1. reaction MoO2F2(g) + CH3OH(g) → Mo(s) + CO2(g) + H2O(g) + 2 HF(g): optB88-vdW//rev-vdW-DF2 (remark: this method missed its lab check, putting depositions too far uphill) electronic energy of reaction 1.50 eV, thermodynamic driving force as ΔG of reaction at 200 °C, each gas at 1 bar 0.29 eV, thermodynamic driving force as ΔG of reaction at 300 °C, each gas at 1 bar 0.05 eV, thermodynamic driving force as ΔG of reaction at 400 °C, each gas at 1 bar -0.19 eV